Calculated properties

Calculations on the C49 ZrSi₂ (010) surface with the study of adsorption in HSE06+D4 (starting from r²SCAN's structures) yield a HSE06+D4 adsorption energy of hydrogen of -0.33 eV, a HSE06+D4 adsorption energy of nitrogen of -0.82 eV and a ΔE_H* − ΔE_N* at the HSE06-D4 level of 0.49 eV. Calculations on the (001) surface of ScHf2CN2 (space group P4/nmm) with the study of adsorption in HSE06+D4 (starting from r²SCAN's structures) yield a HSE06+D4 adsorption energy of hydrogen of -0.12 eV. Calculations on the Y₂GaVO₆ (211̄) surface (space group P2₁/c, no. 14) (slab: large) with the study of adsorption in HSE06+D4 (starting from r²SCAN's structures) yield a HSE06+D4 adsorption energy of hydrogen of -0.26 eV. Calculations on the chalcopyrite ZnSiAs₂ (110) surface (slab: large) with the study of adsorption in HSE06+D4 (starting from r²SCAN's structures) yield a HSE06+D4 adsorption energy of hydrogen of -0.07 eV. With the study of adsorption in HSE06+D4 (starting from r²SCAN's structures), we obtain for the LiZr₂Ge₂PS (001) surface (space group P4/nmm, no. 129) a HSE06+D4 adsorption energy of hydrogen of 1.06 eV, a CO adsorption energy (HSE06+D4) of -0.57 eV and an E_ads(H) − E_ads(CO) (HSE06+D4) of 1.64 eV. With the study of adsorption in HSE06+D4 (starting from r²SCAN+rVV10's structures), we obtain for the Cs₃VSe₄ (001) surface (space group Pnma, no. 62) (slab: large) a HSE06+D4 adsorption energy of hydrogen of 0.00 eV. Calculations on the Ti₅Al₁₁ (001) surface (space group C2/m, no. 12) with the study of adsorption in HSE06+D4 (starting from r²SCAN's structures) yield a HSE06+D4 adsorption energy of hydrogen of -0.60 eV, a HSE06+D4 adsorption energy of nitrogen of -1.54 eV and a ΔE_H* − ΔE_N* at the HSE06-D4 level of 0.94 eV. Calculations on the Hf₁₇Ge₁₈ (001) surface (space group P2₁, no. 4) with the study of adsorption in HSE06+D4 (starting from r²SCAN's structures) yield a HSE06+D4 adsorption energy of hydrogen of -0.56 eV, a HSE06+D4 adsorption energy of nitrogen of -1.24 eV and a ΔE_H* − ΔE_N* at the HSE06-D4 level of 0.68 eV. Calculations on the K₂VSbSe₂S₃ (011) surface (space group Pnma, no. 62) (slab: large) with the study of adsorption in HSE06+D4 (starting from r²SCAN+rVV10's structures) yield a HSE06+D4 adsorption energy of hydrogen of -0.29 eV. With the study of adsorption in HSE06+D4 (starting from r²SCAN's structures), we obtain for the (11-2) surface of CuAg5 (space group C2/m) a HSE06+D4 adsorption energy of hydrogen of -0.05 eV, a CO adsorption energy (HSE06+D4) of -0.75 eV and an E_ads(H) − E_ads(CO) (HSE06+D4) of 0.70 eV. Calculations on the Li₂Mg₃W₅N₁₀ (101) surface (space group Cmcm, no. 63) with the study of adsorption in HSE06+D4 (starting from r²SCAN's structures) yield a HSE06+D4 adsorption energy of hydrogen of -1.17 eV, a HSE06+D4 adsorption energy of chlorine of -2.94 eV and a ΔE_H* − ΔE_Cl* at the HSE06-D4 level of 1.77 eV. Calculations on the (0001) surface of Pt8PTe7 (space group R3m) with the study of adsorption in HSE06+D4 (starting from r²SCAN's structures) yield a HSE06+D4 adsorption energy of hydrogen of -0.35 eV. With the study of adsorption in HSE06+D4 (starting from r²SCAN's structures), we obtain for the (100) surface of GaN (space group P42/mnm) (slab: large) a HSE06+D4 adsorption energy of hydrogen of -0.11 eV. Calculations on the Zr₅CSb₃ (101̄0) surface (space group P6₃/mcm, no. 193) with the study of adsorption in HSE06+D4 (starting from r²SCAN's structures) yield a HSE06+D4 adsorption energy of hydrogen of -1.06 eV. With the study of adsorption in HSE06+D4 (starting from r²SCAN's structures), we obtain for the (01-12) surface of PdTiF6 (space group R-3) (slab: large) a HSE06+D4 adsorption energy of hydrogen of 0.11 eV. With the study of adsorption in HSE06+D4 (starting from r²SCAN's structures), we obtain for the Ti₂SiN (101̄0) surface (space group P6₃/mmc, no. 194) a HSE06+D4 adsorption energy of hydrogen of -0.17 eV, an OH adsorption energy (HSE06+D4) of -1.23 eV and an E_ads(H) − E_ads(OH) (HSE06+D4) of 1.06 eV. With the study of adsorption in HSE06+D4 (starting from r²SCAN's structures), we obtain for the PtIn (111̄) surface (space group C2/m, no. 12) a HSE06+D4 adsorption energy of hydrogen of -0.48 eV, a HSE06+D4 adsorption energy of sulfur of -0.87 eV and a ΔE_H* − ΔE_S* at the HSE06-D4 level of 0.39 eV. Calculations on the BiScO₄ (111̄) surface (space group P2/c, no. 13) with the study of adsorption in HSE06+D4 (starting from r²SCAN's structures) yield a HSE06+D4 adsorption energy of hydrogen of -2.72 eV. Calculations on the Zr₆CN₃ (011̄2) surface (space group R3, no. 146) with the study of adsorption in HSE06+D4 (starting from r²SCAN's structures) (remark: on one of two sides that nearly tie) yield a HSE06+D4 adsorption energy of hydrogen of -1.40 eV, a HSE06+D4 adsorption energy of nitrogen of -2.51 eV and a ΔE_H* − ΔE_N* at the HSE06-D4 level of 1.11 eV. With the study of adsorption in HSE06+D4 (starting from r²SCAN's structures), we obtain for the ZrPdAu (001) surface (space group Pnma, no. 62) a HSE06+D4 adsorption energy of hydrogen of -0.72 eV, an OH adsorption energy (HSE06+D4) of -1.24 eV and an E_ads(H) − E_ads(OH) (HSE06+D4) of 0.53 eV. With the study of adsorption in HSE06+D4 (starting from r²SCAN's structures), we obtain for the monoclinic Cu₂SiS₃ (010) surface (slab: large) a HSE06+D4 adsorption energy of hydrogen of -0.81 eV. With the study of adsorption in HSE06+D4 (starting from r²SCAN's structures), we obtain for the Ni₂Pt₄Si₃ (103) surface (space group I4/mmm, no. 139) a HSE06+D4 adsorption energy of hydrogen of -0.12 eV, a HSE06+D4 adsorption energy of sulfur of -1.00 eV and a ΔE_H* − ΔE_S* at the HSE06-D4 level of 0.88 eV. Calculations on the W₄ReSi₁₀ (310) surface (space group I4/m, no. 87) with the study of adsorption in HSE06+D4 (starting from r²SCAN's structures) yield a HSE06+D4 adsorption energy of hydrogen of -0.69 eV, a HSE06+D4 adsorption energy of chlorine of -1.43 eV and a ΔE_H* − ΔE_Cl* at the HSE06-D4 level of 0.74 eV. Calculations on the Ta₃Ru₈Al₇ (010) surface (space group Cmmm, no. 65) with the study of adsorption in HSE06+D4 (starting from r²SCAN's structures) yield a HSE06+D4 adsorption energy of hydrogen of -0.22 eV, a CO adsorption energy (HSE06+D4) of -0.76 eV and an E_ads(H) − E_ads(CO) (HSE06+D4) of 0.54 eV. Calculations on the SrAl₂C₂ (011̄1) surface (space group P3̄m1, no. 164) (slab: large) with the study of adsorption in HSE06+D4 (starting from r²SCAN's structures) (remark: at this coverage) yield a HSE06+D4 adsorption energy of hydrogen of -0.08 eV. Calculations on the C40 TaGe₂ (112̄1) surface with the study of adsorption in HSE06+D4 (starting from r²SCAN's structures) yield a HSE06+D4 adsorption energy of hydrogen of -0.41 eV, a HSE06+D4 adsorption energy of chlorine of -2.06 eV and a ΔE_H* − ΔE_Cl* at the HSE06-D4 level of 1.65 eV. Calculations on the Zr₇ReN₈ (100) surface (space group Fm3̄m, no. 225) with the study of adsorption in HSE06+D4 (starting from r²SCAN's structures) yield a HSE06+D4 adsorption energy of hydrogen of -1.39 eV. Calculations on the (0001) surface of Mn13Ge2I24 (space group P-3) (slab: large) with the study of adsorption in HSE06+D4 (starting from r²SCAN's structures) yield a HSE06+D4 adsorption energy of hydrogen of -0.37 eV. Calculations on the Hf₆In₃C₄ (0001) surface (space group P6̄m2, no. 187) with the study of adsorption in HSE06+D4 (starting from r²SCAN's structures) yield a HSE06+D4 adsorption energy of hydrogen of 0.28 eV. With the study of adsorption in HSE06+D4 (starting from r²SCAN's structures), we obtain for the chalcopyrite CuAlS₂ (110) surface (space group I4̄2d, no. 122) a HSE06+D4 adsorption energy of hydrogen of 0.86 eV. With the study of adsorption in HSE06+D4 (starting from r²SCAN's structures), we obtain for the Cu₂NiTe₂ (001) surface (space group P2₁/m, no. 11) a HSE06+D4 adsorption energy of hydrogen of 0.13 eV, a CO adsorption energy (HSE06+D4) of -0.61 eV and an E_ads(H) − E_ads(CO) (HSE06+D4) of 0.74 eV. With the study of adsorption in HSE06+D4 (starting from r²SCAN's structures), we obtain for the Ni₂CuZn₂Ga (103) surface (space group P4/mmm, no. 123) a HSE06+D4 adsorption energy of hydrogen of -0.54 eV, a CH₃ adsorption energy (HSE06+D4) of 0.69 eV and an E_ads(H) − E_ads(CH₃) (HSE06+D4) of -1.23 eV.